Computed values

ωB97M(2)//PBE0-D3(BJ) run on gas-phase reaction AuMe(py) → AuMe + pyridine, py: pyridine (remark: this method missed its lab check) finished: bond dissociation enthalpy at 298 K = 141.5 kJ/mol
CCSD(T)//PBE0-D3(BJ) run on gas-phase reaction TiMe(NMe2)3 → TiMe(NMe2)2 + NMe2 (remark: not checked against measurements) finished: bond dissociation enthalpy at 298 K = 362.1 kJ/mol
PBE0-D3(BJ) run on gas-phase reaction SbHCl2 → SbCl2 + H finished: bond dissociation enthalpy at 298 K = 248.2 kJ/mol, reaction entropy at 298 K and 1 bar = 111 J/(mol K)
ωB97M-V//PBE0-D3(BJ) run on the gas-phase reaction Hf(NMe2)3(OCH2CF3) → Hf(NMe2)3 + OCH2CF3 (remark: not checked against measurements) finished: bond dissociation enthalpy at 298 K = 526.2 kJ/mol, Gibbs energy of reaction at 298 K and 1 bar = 470 kJ/mol, Gibbs energy of reaction at 500 K and 1 bar = 429 kJ/mol, Gibbs energy of reaction at 700 K and 1 bar = 387 kJ/mol
CCSD(T)//PBE0-D3(BJ) run on the gas-phase reaction ReCp(C2H4)(CO)2 → ReCp(C2H4)(CO) + CO (remark: not checked against measurements) finished: bond dissociation enthalpy at 298 K = 234.1 kJ/mol
ωB97M-V//PBE0-D3(BJ) run on the gas-phase reaction Cu(hfac)2(OMe2) → Cu(hfac)2 + Me2O, hfac: hexafluoroacetylacetonato (remark: this method missed its lab check) finished: bond dissociation enthalpy at 298 K = 56.1 kJ/mol, Gibbs energy of reaction at 298 K and 1 bar = 13 kJ/mol, Gibbs energy of reaction at 500 K and 1 bar = -19 kJ/mol, Gibbs energy of reaction at 700 K and 1 bar = -51 kJ/mol
r2SCAN-D4//PBE0-D3(BJ) run on gas-phase reaction SnH3F → SnH2F + H finished: bond dissociation enthalpy at 298 K = 301.7 kJ/mol
r2SCAN-D4//PBE0-D3(BJ) run on the gas-phase reaction InCl2(Me-amd) → InCl(Me-amd) + Cl, Me-amd: N,N'-dimethylacetamidinato (remark: not checked against measurements) finished: bond dissociation enthalpy at 298 K = 387.2 kJ/mol
ωB97M(2)//PBE0-D3(BJ) run on the gas-phase reaction TiCl(OH)3 → Ti(OH)3 + Cl finished: bond dissociation enthalpy at 298 K = 407.8 kJ/mol
r2SCAN-D4//PBE0-D3(BJ) run on gas-phase reaction MnCp(C2H4)(CO)2 → MnCp(C2H4)(CO) + CO (remark: this method missed its lab check) finished: bond dissociation enthalpy at 298 K = 186.7 kJ/mol
PBE0-D3(BJ) run on the gas-phase reaction Pt(OAc)2 → Pt(OAc) + OAc (remark: not checked against measurements) finished: bond dissociation enthalpy at 298 K = 448.4 kJ/mol, reaction entropy at 298 K and 1 bar = 224 J/(mol K)
ωB97M-V//PBE0-D3(BJ) run on gas-phase reaction NbCl4(SH) → NbCl4 + SH (remark: not checked against measurements) finished: bond dissociation enthalpy at 298 K = 197.2 kJ/mol, Gibbs energy of reaction at 298 K and 1 bar = 150 kJ/mol, Gibbs energy of reaction at 500 K and 1 bar = 118 kJ/mol, Gibbs energy of reaction at 700 K and 1 bar = 87 kJ/mol
PBE0-D3(BJ) run on the gas-phase reaction CH2F2 → CHF2 + H finished: bond dissociation enthalpy at 298 K = 405.2 kJ/mol, reaction entropy at 298 K and 1 bar = 124 J/(mol K)
CCSD(T)//PBE0-D3(BJ) run on gas-phase reaction SiH3(OSiH3) → SiH2(OSiH3) + H finished: bond dissociation enthalpy at 298 K = 390.1 kJ/mol
r2SCAN-D4//PBE0-D3(BJ) run on the gas-phase reaction Hf(MeCp)2Me(OMe) → Hf(MeCp)Me(OMe) + MeCp (remark: not checked against measurements) finished: bond dissociation enthalpy at 298 K = 366.8 kJ/mol
CCSD(T)//PBE0-D3(BJ) run on gas-phase reaction SiF2 → SiF + F finished: bond dissociation enthalpy at 298 K = 640.8 kJ/mol